When a C atom (in C2H6Ga; bonded to 3 H and Ga; one of 2 alike) of the adsorbed product of the step GaMe3 → GaMe2* + Me* on clean Ru(0001) (adsorption density 0.99 nm⁻²) is calculated with r2SCAN ΔSCF on r2SCAN+rVV10 geometries (remark: not checked against measurements; the product may have lower forms), the core-level C 1s binding-energy shift (relative to C bonded to 3 H and Ga in gaseous GaMe3, after adding the adsorbate-free surface's work function) is -1.49 eV, the initial-state part of the C 1s shift (relative to C bonded to 3 H and Ga in gaseous GaMe3, after adding the adsorbate-free surface's work function) is 0.99 eV and the final-state (screening) part of the C 1s shift (relative to C bonded to 3 H and Ga in gaseous GaMe3, after adding the adsorbate-free surface's work function) is -2.48 eV.
We ran PBEsol on r2SCAN+rVV10 geometries on Al-doped anatase TiO2 with 2 Al on the Ti sublattice and 2 Li at interstitial sites per 8 f.u. (space group P-4m2, lowest-energy configuration sampled, fully relaxed at zero pressure, a ≤ b in the parent anatase frame) (remark: not checked against measurements) and found that its mean Born effective charge of O along a is -2.97 e, its mean Born effective charge of O along b is -2.97 e, its mean Born effective charge of O along c is -2.48 e, its mean Born effective charge of Li along a is 1.06 e, its mean Born effective charge of Li along b is 1.06 e and its mean Born effective charge of Li along c is 1.24 e.
When the CCHCHCHCHC* fragmentation step giving CHCHCHC* + CHC* on an Mo(110) slab is calculated with rev-vdW-DF2 (remark: this method missed its lab check), the activation barrier from the adsorbed reactant is 0.53 eV.
When gadolinium substituted on the hafnium site at the 180° domain wall on (010) in ferroelectric Pca2_1 Hf0.5Zr0.5O2 (tetragonal pattern preserved, polar layers aligned, layered cation ordering alternating along c, charge state -1, defect at (0, 0, 0) in the nonpolar parent cell, one defect per 53 Å² of wall area, wall motion with O remaining inside its cation tetrahedron) is calculated with r2SCAN on r2SCAN+rVV10 geometries (remark: not checked against measurements; uncorrected for its images' field, which can attract the wall), the highest overall climb for the wall to pass the defect (easier direction) is 0.322 eV and the highest overall climb for the wall to pass the defect (harder direction) is 0.415 eV.
We ran ωB97X-D3(BJ) on gaseous IrCp(PH3)⁺ (doublet, cation of: (cyclopentadienyl)(phosphine)iridium) and found that its shortest Ir-C distance (center to ligand) is 2.118 Å, its longest Ir-C distance (center to ligand) is 2.243 Å, its Ir-P distance is 2.285 Å and its Cp-Ir-P angle is 134 degrees.
When the homogeneous gas reaction OsO4 + H2O → OsO3(OH)2 (addition route) is calculated with CCSD(T)//ωB97X-D3(BJ) (remark: not checked against measurements), the reaction enthalpy at 298 K is 81.2 kJ/mol.
We ran r2SCAN+rVV10 on Pca2₁ ZrO2 with 6.25% Sc on cation sites, compensated by vacancies on 1.56% of O sites (ε = -2% (biaxial), (001) film, Zr30Sc2O63 SQS supercell, uniform P reversal, oxygen moving across the cation planes via a Pbcm structure) (remark: not checked against measurements; the band's highest image may be no saddle) and found that its switching barrier is 119.1 meV per formula unit.
When CHNH2* dissociation to CHNH* + H* on the RhAl(110) surface exposing both Al and Rh is calculated with harmonic transition-state theory on rev-vdW-DF2 (remark: this method missed its lab check on barriers), the log10 of the forward rate constant in s⁻¹ (200 °C) is 6.5, the log10 of the forward rate constant in s⁻¹ (300 °C) is 7.7, the log10 of the forward rate constant in s⁻¹ (400 °C) is 8.5 and the log10 of the backward rate constant in s⁻¹ (300 °C, per site at unit coverages) is 3.6.
We ran transition-state theory on r2SCAN+rVV10 (no better than guessing on published processes) on the initial uptake of (ethylcyclopentadienyl)(pyrrolyl)ruthenium with no inhibitor on Ru(0001) (bare) versus SiOCH, represented by methylated amorphous SiO2 with 2.8 Si–CH3 and 1.4 OH per nm² (partial pressure of the precursor: 10 Pa) (remark: this method missed its lab check on sticking probabilities; first steps on ideal surfaces, not a film's selectivity; one patch of a glass that a learned potential made; the slab may have a lower form; this approach missed its lab check on selectivity; uptake on Ru(0001) may be too high) and found that its log10 of the uptake rate on Ru(0001) over that on SiOCH (150 °C) is 13.9, its log10 of the uptake rate on Ru(0001) over that on SiOCH (250 °C) is 11.4 and its log10 of the uptake rate on Ru(0001) over that on SiOCH (350 °C) is 9.7.
We ran r2SCAN+rVV10 on the reaction PH3(g) → PH2* + H* (dissociative adsorption) at the two atoms of one dimer (bare Ge and bare Ge) on clean 2×1 surface of pseudomorphic Si0.5Ge0.5(001) with the Si in-plane lattice parameter (in-plane strain −2.0%) (2.36 nm² supercell) (remark: not checked against measurements; one random arrangement of the alloy) and found that its reaction energy (from the separated reactants to the product) is -1.56 eV.
When As on O's site in ZrO2 (space group Pca21) (on the 4a site with 3 Zr + 1 O neighbours at a mean 2.23 Å) is calculated with HSE06 (remark: an unsure finite-size correction; the host's gap may be too narrow; not checked against measurements), the transition level above valence band (+5/+3) is 2.46 eV and the transition level below conduction band (+5/+3) is 3.07 eV.
We ran RPBE//rev-vdW-DF2 on the reaction C2H5* → CH3* + CH2* on Si-terminated tetragonal MoSi2(112) and found that its activation barrier from the adsorbed reactant is 2.71 eV.
When the gas-phase dissociative electron attachment e⁻ + TaI5 → TaI4⁻ + I is calculated with B2GP-PLYP-D3(BJ)//ωB97X-D3(BJ) (remark: not checked against measurements), the thermochemical threshold energy at 0 K is 0.04 eV.
We ran r2SCAN on interstitial carbon in ferroelectric LiNbO3 (remark: this charge state isn't settled) and found that its Bader charge of the C atom (defect charge +4) is 2.33 e, its Bader charge of the C atom (defect charge +3) is 2.31 e, its Bader charge of the C atom (defect charge +2) is 1.30 e and its Bader charge of the C atom (defect charge 0) is 0.37 e.
When a surface Cu atom (bonded to 9 Cu, and to O of the adsorbate; 0.1 Å above the adsorbate-free surface's top heavy atom; one of 6 alike) beside intact adsorbed RuO4 on clean Cu(111) (adsorption density 1.14 nm⁻²) is calculated with RPBE ΔSCF on r2SCAN+rVV10 geometries (remark: its lab check passed, but had no case like this), the core-level Cu 2p3/2 binding energy (from the Fermi level, calibrated to one measured line) is 932.42 eV and the core-level Cu 2p3/2 binding-energy shift (relative to the substrate's own line) is -0.39 eV.
When antisite oxygen on the nitrogen sublattice in sinoite (Si2N2O) (charge 0, spin 1/2, about C1 symmetry, nucleus: O with 2 Si at 1.62 to 1.63 Å, 1.62 Å from the atom with the most spin) is calculated with HSE06 (remark: this charge is never the stable one), the isotropic ¹⁷O hyperfine coupling a is -37.1 MHz, the axial ¹⁷O hyperfine coupling b (A∥ = a + 2b) is -14.5 MHz, the quadrupole coupling eQVzz/h of ¹⁷O is -4.43 MHz, the field-gradient asymmetry η is 0.57, the net spin on the atom (in its Voronoi cell) is 0.087 electrons and the net s spin on the atom (in its PAW sphere) is 0.004 electrons.
When an O atom (neighbours Zn at 2.00 Å (which has 4 O), In at 2.03 Å (6 O), In at 2.09 Å (5 O); 3.78 Å from the defect) at an O vacancy (charge 0; the missing O was bonded to 3 In; nearest metals In at 1.9 Å, In at 2.1 Å, In at 2.4 Å, Ga at 3.3 Å and Ga at 3.6 Å) in underdense amorphous InGaZnO4 of density 4.75 g/cm³ is calculated with r2SCAN with a full core hole (remark: such values missed their lab check; a learned potential made the glass), the shift of the onset of the O K-edge absorption (relative to the same atom without the defect) is -0.50 eV and the shift of the centroid of the O K-edge absorption (relative to the same atom without the defect) is 0.40 eV.
We ran r2SCAN + SOC on Mo1 Ni3 (space group Pmmn, orthorhombic) (cell chosen so that a < b) (remark: not checked against measurements) and found that its product ρλ of resistivity and mean free path (constant mean free path, along a) is 21.0 ×10⁻¹⁶ Ω m², its product ρλ of resistivity and mean free path (constant mean free path, along b) is 4.92 ×10⁻¹⁶ Ω m², its product ρλ of resistivity and mean free path (constant mean free path, along c) is 29.0 ×10⁻¹⁶ Ω m² and its product ρλ of resistivity and mean free path (constant mean free path, averaged over directions) is 10.5 ×10⁻¹⁶ Ω m².
When SiH3OH adspecies on the Si termination of Mo5Si3(110) is calculated with RPBE//rev-vdW-DF2 (remark: the same calculation in rev-vdW-DF2 missed its lab check), the adsorption energy (negative if bound) is -0.68 eV and the formation energy (against H2O(g), SiH4(g) and H2(g)) is -1.18 eV.
When Cu-segregated Ru(0001)/TaN(0001) coincidence interface, with TaN in the WC prototype and Ta-terminated (most stable site, solute coverage 1 atom per 1.01 nm², 16:13 coincidence cell, 13.9° rotation, TaN strained 2.2% and 2.2%) is calculated with r2SCAN (remark: an idealized interface, with no sites tried inside the TaN), the shortest Cu-Ta distance from the solute is 2.48 Å, the shortest Cu-Ru distance from the solute is 2.51 Å, the Bader charge of the Cu solute is -0.15 e, the Hirshfeld magnetic moment of the Cu solute is 0.00 μB and the Voronoi volume of the Cu solute is 13.7 Å³.
We ran PBE0-D3(BJ)/SMD//B3LYP-D4 on the aqueous cleavage of the Si-O bond of SiF3-OSO2OH (a cluster model of SiO2 in sulfuric acid) by OH⁻ (3 additional explicit water molecules, 1 M etchant, associative mechanism) (remark: this method missed its lab check) and found that its Gibbs energy barrier at 25 °C (largest rise from the reactants or any minimum reached first) is 19.9 kJ/mol and its log10 of the Eyring rate per bond in s⁻¹ (25 °C, 1 mol/L of etchant) is 9.3.
We ran r2SCAN + Landauer transport on the bcc W(110)/W(110) interface with 12.3 × 10¹⁴ S atoms/cm² between the two sides (bottom layer named first, in-plane close-packed directions parallel) (remark: this method missed its lab check on sharp joins of pure metals; an idealized interface) and found that its specific resistance is 37.7 fΩ m², its mean electron reflection probability is 96.8 % and its Landauer conductance per area is 0.02571 ×10¹⁵ S/m².
We ran r2SCAN-D4//ωB97X-D3(BJ) on gaseous Ge(hmds) (name: (bis(trimethylsilyl)amido)germanium) (remark: not checked against measurements) and found that its vertical ionization energy is 6.15 eV, its adiabatic ionization energy is 5.72 eV, its vertical electron affinity is 0.60 eV, its adiabatic electron affinity is 0.96 eV and its anion vertical detachment energy is 1.23 eV.
When an O₂Si≡Si• centre near the SiO2/Si(001) interface, model 2 (0.9 Å into the amorphous SiO2 from interface 1, total charge 0, reaction: Si-H + H2O → Si-OH + H2) is calculated with RPBE (remark: one path at one site in one model; the products have a lower arrangement; not checked against measurements), the energy of the final state relative to the neutral passivated site alone and H2O in the gas is 0.48 eV.